DFT results

Task: estimate the RPBE result for the Σ9 (110) twist grain boundary in bcc Ta (remark: not checked against measurements; the cut leaves faces that lie above the crystal's plain ones).
Answer: work of separation 4.21 J/m²

Task: estimate the r²SCAN on HSE06 geometries result for Fe on Si's site in 4H-SiC (P63mc) (4H polytype, charge 0, spin 2, on the hexagonal site of Si, about Cs symmetry, nucleus: Si with 4 C at 1.87 to 1.89 Å, 3.1 Å from the atom with the most spin, mean of 4 alike) (remark: the isotropic part lacks core polarization).
Answer: isotropic ²⁹Si hyperfine coupling a -8.74 MHz and axial ²⁹Si hyperfine coupling b (A∥ = a + 2b) -0.84 MHz

Q: What does PBE0-D3(BJ)//ωB97X-D3(BJ) give for the gas-phase ion-pair formation e⁻ + 1-C4F8 → CF2CFCF2CF2⁺ + F⁻ + e⁻ (parent molecule: octafluoro-1-butene) (remark: not checked against measurements)?
A: The thermochemical threshold energy at 0 K is 10.53 eV.

Task: estimate the PBEsol + non-self-consistent spin-orbit coupling result for platinum (Pt) (Fm-3m, #225) (remark: not checked against measurements).
Answer: bulk ballistic conductance per area at 300 K (along [001]) 1.76 ×10¹⁵ S/m²

Q: What does r2SCAN give for an O atom (bonded to 2 In and 1 Ga; to 1 In, 1 Ga and 2 Zn without the defect; 2.12 Å from the defect) at an O vacancy holding two H (charge +2; as one H on metal and a hydroxyl; the missing O was bonded to 1 In, 1 Ga and 2 Zn; nearest metals Zn at 1.7 Å, Ga at 2.0 Å, Zn at 2.1 Å, In at 3.0 Å and Ga at 3.4 Å) in amorphous 3:1:2 indium-gallium-zinc oxide (remark: not checked against measurements; a learned potential made the glass; includes a lasting rearrangement of the glass; without the cell's charged background, about 0.2 eV higher per unit of positive charge; with the core hole its sign may differ)?
A: The initial-state O 1s binding-energy shift (relative to its element's mean in the defect-free film) is -0.33 eV and the initial-state O 1s binding-energy shift (relative to the same atom without the defect) is -0.19 eV.

Q: What does r²SCAN on r²SCAN+rVV10 geometries give for a surface Ru atom (bonded to H and 9 Ru, and to Se of the adsorbate; 0.1 Å above the adsorbate-free surface's top heavy atom; one of 2 alike) beside reacted H2Se (split into Se (on Ru) and 2 × H (on Ru)) on bare Ru(0001) surface (surface coverage 0.99 nm⁻²) (remark: other products may be lower)?
A: The Bader charge of Ru (ground state) is 0.09 e and the Bader charge of Ru (with the core hole, counting its charge) is -0.22 e.

Q: What does PBEsol give for C diffusion along the coincidence interface of Rh(111) with β-Si3N4(0001) (coincidence-site match of 25:3 surface cells, θ = 30°, Si3N4 strain 2%, 2%) (remark: the same calculation in r2SCAN missed its lab check; an idealized interface)?
A: The segregation energy from its most stable site in bulk Rh (negative if bound) is -0.86 eV.

Task: estimate the PBEsol result for rutile TiO2 with 2 Ti replaced by Al and 1 oxygen vacancy in a supercell of 16 formula units (lowest-energy arrangement considered, 0% biaxial epitaxial strain, (101) film, space group Cm, No. 8) (remark: not checked against measurements; functionals give different space groups; for one orientation of the dopants).
Answer: strain energy relative to the stress-free cell 0.0 meV per formula unit and mean in-plane stress (positive if tensile) 0.0 GPa

Q: What does r²SCAN molecular dynamics give for the recoil ejection of H from the surface of (111) face of silicon with every top atom singly terminated by hydrogen and a subsequent HF loading of 2.6 nm⁻² (single trajectory, H bonded to 1 surface Si atom and 1.44 Å lower than the highest atom, given 3.88 eV of kinetic energy along the outward normal, 1.15 nm² supercell, T = 0 K)?
A: The magnetic moment within the H's atomic spheres (at 2.07 fs) is 0.00 μB, the magnetic moment within the H's atomic spheres (at 4.73 fs) is 0.00 μB, the magnetic moment within the H's atomic spheres (at 8.63 fs) is 0.32 μB and the magnetic moment within the H's atomic spheres (at 14.07 fs) is 0.36 μB.

Q: What does transition-state theory on r²SCAN+rVV10 give for one adsorbed Cu atom at an A-type step (square, {100}-like step face) on Cu(111) (remark: this method missed its lab check on barriers; only a scale, as the barrier is under 3 kT)?
A: The rate per path of hopping on the terrace (25 °C) is 1.6e+11 s⁻¹, the rate per path of hopping on the terrace (100 °C) is 2.6e+11 s⁻¹, the rate per path of hopping on the terrace (250 °C) is 4.6e+11 s⁻¹ and the rate per path of hopping on the terrace (400 °C) is 6.4e+11 s⁻¹.

Task: estimate the r2SCAN result for wurtzite AlN with B on 8.33% of the cation sites ((0001) film at +3% biaxial strain, one quasi-random Al44B4N48 cell, single domain) (remark: not checked against measurements).
Answer: elastic constant C11 358 GPa, elastic constant C12 98 GPa, elastic constant C13 108 GPa, elastic constant C33 308 GPa and elastic constant C44 135 GPa

Q: What does HSE06 on r²SCAN+rVV10 geometries give for a polar o-phase (Pca21) Hf0.5Zr0.5O2 (111) film with 3 layers of metal ions and vacuum on both sides ([001] polar axis, Hf and Zr on alternating atomic planes, pristine surfaces) (remark: not checked against measurements; includes the effect of the field from its faces' net charge)?
A: The excess energy per surface area (mean of both faces, relative to the crystal) is 1.234 J/m² and the energy relative to the bulk monoclinic (P21/c) phase is 649.1 meV per cation.

Q: What does LAK on r²SCAN geometries give for an O atom (bonded to 1 In, 1 Ga and 1 Zn; 3.70 Å from the defect) at an O vacancy holding two H (charge 0; as two H on metals; the missing O was bonded to 1 Ga and 2 Zn; nearest metals Zn at 1.8 Å, Zn at 1.9 Å, Ga at 2.4 Å, Zn at 3.3 Å and Ga at 3.3 Å) in amorphous 1:1:4 indium-gallium-zinc oxide (remark: such values missed their lab check; a learned potential made the glass)?
A: The quadrupole coupling C_Q of ¹⁷O is 4.63 MHz.

Q: What does LAK on r²SCAN+rVV10 geometries give for Se-site-doped 2H-MoSe2 (P63/mmc) with an atomic ratio N/(Se + N) of 2.08% (6.7×10²⁰ cm⁻³) (periodically doped bulk layered solid, neutral dopants, cell held at the pristine r2SCAN+rVV10 size and shape, no spin-orbit interaction) (remark: not checked against measurements; its carriers are neither clearly free nor bound)?
A: The energy of the conduction valley at 0.25 of the way from K to H relative to the band edge (undoped host) is 0.172 eV, the change on doping in the energy of the conduction valley at 0.25 of the way from K to H relative to the band edge is -0.103 eV and the depth of the valence valley at K below the valence band edge (undoped host) is 0.313 eV.

Task: estimate the CCSD(T)//ωB97X-D3(BJ) result for the gas-phase dissociative electron attachment e⁻ + PO(OMe) → PO + OCH3⁻ (remark: not checked against measurements).
Answer: thermochemical threshold energy at 0 K 2.78 eV

Task: estimate the HSE06-D3//r²SCAN+rVV10 result for Si(nPr)(OMe)3 adsorbed on amorphous Si3N4 with 4.3 NH2 and 4.3 NH per nm² (non-dissociative adsorption, θ = 0.43 nm⁻²) (remark: not checked against measurements; one small patch, and a learned potential made the glass; the surface is metastable, as it has a lower form).
Answer: adsorption energy (negative if bound) -0.95 eV

Q: What does HISS give for a-In-Zn-O (In:Zn = 1:2) containing an H_i defect (mean over samples) (remark: a learned potential made the glass; not checked against measurements; some of its traps are shallow in r2SCAN, and may ionise in a larger cell)?
A: The transition level below conduction band (+1/-1, between each charge's most stable site) is -0.47 eV.

Q: What does r²SCAN+rVV10 give for Sr-doped polar orthorhombic HfO2 (Pca2₁) with Sr on 6.25% of cation sites and charge-compensating vacancies on 3.12% of O sites (Hf30Sr2O62 SQS (one configuration), (001) film, in-plane strain 0% biaxial, single domain, long axis labelled 1, polarization axis labelled 3 with its sense taken from the fluorite parent) (remark: not checked against measurements)?
A: The elastic constant C11 is 367 GPa, the elastic constant C22 is 358 GPa, the elastic constant C33 is 364 GPa, the elastic constant C23 is 118 GPa, the elastic constant C13 is 113 GPa and the elastic constant C12 is 140 GPa.

Q: What does HISS give for F on O's site in amorphous Ga2O3 (at an O site originally bonded to Ga at 1.82 Å, Ga at 1.87 Å, Ga at 2.16 Å) (remark: a learned potential made the glass; not checked against measurements; one site in one model)?
A: The transition level below conduction band (+1/-1) is 0.26 eV.

Q: What does r²SCAN-D4//PBE0-D3(BJ) give for the gas-phase reaction ScEt3 + H2O → ScEt2(OH) + C2H6 (remark: not checked against measurements; the reactants first form a complex; the barrier from the reactants' complex may be much higher)?
A: The activation enthalpy at 298 K (one step, from separated reactants) is -84.7 kJ/mol.

Task: estimate the ωB97M-V//PBE0-D3(BJ) result for the gas-phase reaction Zn(vinyl)Cl → ZnHCl + C2H2 (remark: not checked against measurements).
Answer: activation enthalpy at 298 K (one step) 255.6 kJ/mol, Gibbs energy of activation at 298 K and 1 bar (one step) 256 kJ/mol, Gibbs energy of activation at 500 K and 1 bar (one step) 255 kJ/mol and Gibbs energy of activation at 700 K and 1 bar (one step) 254 kJ/mol

Q: What does r2SCAN give for one Cl atom captured by the Al monovacancy in IrAl (Pm-3m, #221) (Cl adjacent to 8 Ir and 6 Al) (remark: the real crystal is probably full of vacancies, unlike this ideal one)?
A: The Bader charge of Cl is -0.50 e and the Bader volume of Cl is 13.9 Å³.

Q: What does ωB97M-V//ωB97X-D3(BJ) give for the gas-phase dissociative electron attachment e⁻ + SnCl2(OH) → SnCl2⁻ + OH (remark: not checked against measurements)?
A: The thermochemical threshold energy at 0 K is 0.24 eV.

Q: What does ωB97X-D3(BJ) give for gaseous WI5⁻ (triplet, anion of: tungsten pentaiodide)?
A: The shortest W-I distance (center to ligand) is 2.597 Å, the longest W-I distance (center to ligand) is 2.693 Å, the smallest I-W-I angle is 90 degrees and the largest I-W-I angle is 180 degrees.

Task: estimate the r²SCAN with semicore states result for an O atom (bonded to 1 In, 1 Ga and 2 Zn at 1.83 to 2.18 Å) in amorphous InGaZnO4 (cooled at 270 K/ps) (defect-free, quenched sample 2) (remark: such values missed their lab check; a learned potential made the glass).
Answer: quadrupole coupling C_Q of ¹⁷O 2.88 MHz

Q: What does HSE06 on r²SCAN geometries give for Ge (Fd-3m) with Al on 1.56% of the Ge sites (6.8×10²⁰ cm⁻³) (periodic array of neutral dopants, at the undoped r2SCAN lattice, no spin-orbit coupling, conduction band edge taken at L) (remark: this method missed its lab check)?
A: The rise of the absorption edge (undoped host with as many holes in jellium) is 0.588 eV, the optical effective mass (undoped host with as many holes in jellium) is 0.289 m_e and the unscreened plasma energy (undoped host with as many holes in jellium) is 1.80 eV.

Q: What does r²SCAN+rVV10 give for an SnS-type monolayer of SnSe (at +4% biaxial strain, uniform polarization reversal at fixed lattice, s is the path length over all atoms) (remark: not checked against measurements)?
A: The polar displacement of the metals along the armchair axis at s = 0.2 Å is 0.41 Å, the polar displacement of the metals along the armchair axis at s = 0.4 Å is 0.29 Å, the polar displacement of the metals along the armchair axis at s = 0.62 Å is 0.14 Å, the polar displacement of the metals along the armchair axis at s = 0.78 Å is 0.05 Å and the polar displacement of the metals along the armchair axis at s = 0.97 Å is 0.00 Å.

Task: estimate the rev-vdW-DF2//r²SCAN+rVV10 result for the reaction In (second layer) + Ge (top layer) → In (top layer) + Ge (second layer) (direct exchange between the top two layers; the two bonded atoms swap places directly, with no adatom or vacancy to help) on clean germanium (001) surface with a 2×1 reconstruction (2.56 nm² supercell) (remark: not checked against measurements).
Answer: reaction energy -0.51 eV and reaction energy (to the product, at the best site found) -0.59 eV

Task: estimate the rev-vdW-DF2 result for the reaction H2* → 2 H* on Mo(110) precovered with 10.7 F per nm² (1.12 nm² cell) (remark: not checked against measurements; an adsorbed state may be short-lived; the layer has a lower arrangement that the search missed).
Answer: reaction energy (each species adsorbed separately) -0.84 eV

Task: estimate the PBEsol result for SrNi2Sb2 (I4/mmm, #139) (r2SCAN-relaxed structure).
Answer: ballistic conductance per area (across the (001) plane) 0.565 ×10¹⁵ S/m², ballistic conductance per area (across the (100) plane) 0.493 ×10¹⁵ S/m², ballistic conductance per area (across the (110) plane) 0.485 ×10¹⁵ S/m², ballistic conductance per area (across the (101) plane) 0.512 ×10¹⁵ S/m² and ballistic conductance per area (across the (111) plane) 0.499 ×10¹⁵ S/m²

Task: estimate the ωB97M-V//r²SCAN+rVV10 result for CO2/α-cristobalite SiO2(101) with 4.9 Si–CH3 nm⁻² (non-dissociative adsorption, θ = 0.61 nm⁻²) (remark: not checked against measurements; at best metastable, as a reacted form is lower in r2SCAN+rVV10).
Answer: adsorption energy (negative if bound) -0.25 eV

Task: estimate the HSE06 on r²SCAN+rVV10 geometries result for ZrO2:Al,Sc (P21/c monoclinic), Al on 6.25% and Sc on 6.25% of cation sites, compensating vacancies on 3.12% of O sites (fully relaxed Zr28Al2Sc2O62 supercell, one special quasi-random structure) (remark: not checked against measurements; a more distorted form of the stress-free polar phase is lower).
Answer: highest filled level relative to the polar Pca21 phase's (aligned at the anions) 0.07 eV and lowest empty level relative to the polar Pca21 phase's (aligned at the anions) -0.07 eV